crystal  symmetry  theory  result
Ba2MnPuS5  Cmc21  r2SCAN+rVV10  heat of formation -1.98 eV per atom
Sr3Ir4Zn2  C2/m  r2SCAN  electric field gradient Vzz at Zn 8.67 ×10²¹ V/m²; EFG asymmetry parameter η at the Zn site 0.57; magnitude of CQ(Zn) 25.6 MHz; position of the highest-frequency peak in the zinc NQR spectrum 7.26 MHz
CuMnO3F  C2/m, #12  r2SCAN+U  3d orbital population per Cu atom (occupied states) 9.0; copper 3d band centre (filled states only, Fermi level at zero) -4.00 eV; 3d orbital population per Mn atom (occupied states) 4.7; manganese 3d band centre (filled states only, Fermi level at zero) -4.26 eV; 2p orbital population per O atom (occupied states) 4.9; oxygen 2p band centre (filled states only, Fermi level at zero) -3.12 eV
BiCoTeO6  P-31c, #163  r2SCAN+U  ΔE_hull 0.0 meV per atom; ρ_calc 7.31 g/cm³; ΔEf with SOC -1.245 eV per atom